First-principles data

formula; case; theory; remark; log10 of the uptake rate on Mo(110) over that on SiO2 (150 °C)
bare Mo(110) vs. a-SiO2 (4.1 OH/nm²); "initial uptake of tricarbonyl(trimethylenemethane)ruthenium after the inhibitor pyridine (100 Pa; a full layer wherever it stays), precursor at 10 Pa"; transition-state theory on optB88-vdW//r²SCAN+rVV10 (no better than guessing on published processes); "r2SCAN+rVV10 missed its lab check on sticking probabilities; first steps on ideal surfaces, not a film's selectivity; one patch of a glass that a learned potential made; the reference surface relaxed to a lower form; the slab has a lower form; this approach missed its lab check on selectivity; uptake on Mo(110) may be too high"; -24.8